First-principles data

With r2SCAN with spin–orbit coupling + Boltzmann transport with a constant mean free path, we obtain for Os4Al13 (space group C2/m) (r²SCAN geometry, b < c < a setting) (remark: the same calculation in r2SCAN missed its lab check; so anisotropic that a polycrystal's value can lie far from the mean) an orientation-averaged normal Hall coefficient at 295 K (low field, negative for n-type conduction) of 6.63 ×10⁻¹⁰ m³/C.
Calculations on SrNi2As2 (space group I4/mmm) (r2SCAN-optimized geometry) with r2SCAN + Boltzmann transport with a constant mean free path (remark: this method missed its lab check; the bands' parts of the mean Hall coefficient nearly cancel, so unequal scattering could change even its sign; so anisotropic that a polycrystal's value can lie far from the mean) yield an ordinary Hall coefficient for B ∥ a and ωcτ ≪ 1 at 295 K (RH < 0 for electrons) of 0.220 ×10⁻¹⁰ m³/C, an initial slope dρ_H/dB of the ordinary Hall resistivity at 295 K for B ∥ c (negative if electron-like) of -0.221 ×10⁻¹⁰ m³/C and an orientation-averaged normal Hall coefficient at 295 K (low field, negative for n-type conduction) of 0.073 ×10⁻¹⁰ m³/C.
Calculations on OsSi (space group Pm-3m) (r2SCAN structure) with LAK + Boltzmann transport with a constant mean free path (remark: the same calculation in r2SCAN missed its lab check; the mean Hall coefficient's sign depends on the scattering that is assumed) yield an ordinary low-field Hall coefficient RH at 295 K (negative for electrons) of -1.17 ×10⁻¹⁰ m³/C.
Calculations on LiBi (space group P4/mmm) (r2SCAN structure) with LAK + Boltzmann transport with a constant relaxation time (remark: the same calculation in r2SCAN missed its lab check on Hall coefficients for a constant mean free path; a component's sign depends on the scattering that is assumed; so anisotropic that a polycrystal's value can lie far from the mean) yield an ordinary Hall coefficient for B ∥ a and ωcτ ≪ 1 at 295 K (RH < 0 for electrons) of 0.688 ×10⁻¹⁰ m³/C, an initial slope dρ_H/dB of the ordinary Hall resistivity at 295 K for B ∥ c (negative if electron-like) of -0.250 ×10⁻¹⁰ m³/C and an orientation-averaged normal Hall coefficient at 295 K (low field, negative for n-type conduction) of 0.375 ×10⁻¹⁰ m³/C.
With RPBE + Boltzmann transport with electron-phonon scattering, we obtain for CrB-type ZrAl (cell edges ordered a < c < b) (remark: the same calculation in r2SCAN missed its lab check on Hall coefficients for a constant mean free path; so anisotropic that a polycrystal's value can lie far from the mean) an ordinary Hall coefficient for B ∥ a and ωcτ ≪ 1 at 295 K (RH < 0 for electrons) of 13.1 ×10⁻¹⁰ m³/C, an ordinary low-field Hall coefficient RH for B ∥ b at 295 K (negative for electrons) of 1.20 ×10⁻¹⁰ m³/C, an initial slope dρ_H/dB of the ordinary Hall resistivity at 295 K for B ∥ c (negative if electron-like) of 1.77 ×10⁻¹⁰ m³/C, an orientation-averaged normal Hall coefficient at 295 K (low field, negative for n-type conduction) of 5.37 ×10⁻¹⁰ m³/C and a μ_Hall (295 K, e-ph scattering only, from direction-averaged quantities) of 16 cm² V⁻¹ s⁻¹.
Calculations on Sc3PbB (space group Pm-3m) (r2SCAN structure) with r2SCAN + Boltzmann transport with a constant mean free path (remark: this method missed its lab check; the mean Hall coefficient's sign depends on the scattering that is assumed; the bands' parts of the mean Hall coefficient nearly cancel, so unequal scattering could change even its sign) yield an ordinary low-field Hall coefficient RH at 295 K (negative for electrons) of 1.25 ×10⁻¹⁰ m³/C.
With HSE06 + Boltzmann transport with a constant relaxation time, we obtain for YWC2 (space group Pnma) (r²SCAN meta-GGA geometry, axes labelled c, a, b from longest to shortest) (remark: the same calculation in r2SCAN missed its lab check on Hall coefficients for a constant mean free path; the mean Hall coefficient's sign depends on the scattering that is assumed; so anisotropic that a polycrystal's value can lie far from the mean) an ordinary Hall coefficient for B ∥ a and ωcτ ≪ 1 at 295 K (RH < 0 for electrons) of 2.51 ×10⁻¹⁰ m³/C, an ordinary low-field Hall coefficient RH for B ∥ b at 295 K (negative for electrons) of -8.64 ×10⁻¹⁰ m³/C, an initial slope dρ_H/dB of the ordinary Hall resistivity at 295 K for B ∥ c (negative if electron-like) of 7.10 ×10⁻¹⁰ m³/C and an orientation-averaged normal Hall coefficient at 295 K (low field, negative for n-type conduction) of 0.323 ×10⁻¹⁰ m³/C.
With LAK + Boltzmann transport with a constant relaxation time, we obtain for Li2LaTa2O7 (space group I4/mmm) (r2SCAN-optimized geometry) (remark: the same calculation in r2SCAN missed its lab check on Hall coefficients for a constant mean free path; the mean Hall coefficient's sign depends on the scattering that is assumed; so anisotropic that a polycrystal's value can lie far from the mean; numerically unsure, as it hardly conducts in one direction) an ordinary Hall coefficient for B ∥ a and ωcτ ≪ 1 at 295 K (RH < 0 for electrons) of 9.67 ×10⁻¹⁰ m³/C, an initial slope dρ_H/dB of the ordinary Hall resistivity at 295 K for B ∥ c (negative if electron-like) of -8.80 ×10⁻¹⁰ m³/C and an orientation-averaged normal Hall coefficient at 295 K (low field, negative for n-type conduction) of 3.51 ×10⁻¹⁰ m³/C.
With r2SCAN + Boltzmann transport with a constant relaxation time, we obtain for Heusler Ni2TaGa (r2SCAN-optimized geometry) (remark: this method missed its lab check on Hall coefficients for a constant mean free path; the lattice has imaginary phonons at 295 K in one or more functionals) an ordinary low-field Hall coefficient RH at 295 K (negative for electrons) of 1.61 ×10⁻¹⁰ m³/C.
With r2SCAN + Boltzmann transport with a constant mean free path, we obtain for La4CoCd (space group F-43m) (r2SCAN-optimized geometry) (remark: this method missed its lab check) an ordinary low-field Hall coefficient RH at 295 K (negative for electrons) of -12.2 ×10⁻¹⁰ m³/C.
With HSE06 + Boltzmann transport with a constant mean free path, we obtain for La3AlC (space group Pm-3m) (r2SCAN structure) (remark: the same calculation in r2SCAN missed its lab check) an ordinary low-field Hall coefficient RH at 295 K (negative for electrons) of 1.52 ×10⁻¹⁰ m³/C.
Calculations on HfNi4P2 (space group P42/mnm) (r2SCAN-optimized geometry) with HSE06 + Boltzmann transport with a constant relaxation time (remark: the same calculation in r2SCAN missed its lab check on Hall coefficients for a constant mean free path) yield an ordinary Hall coefficient for B ∥ a and ωcτ ≪ 1 at 295 K (RH < 0 for electrons) of 1.38 ×10⁻¹⁰ m³/C, an initial slope dρ_H/dB of the ordinary Hall resistivity at 295 K for B ∥ c (negative if electron-like) of 2.74 ×10⁻¹⁰ m³/C and an orientation-averaged normal Hall coefficient at 295 K (low field, negative for n-type conduction) of 1.83 ×10⁻¹⁰ m³/C.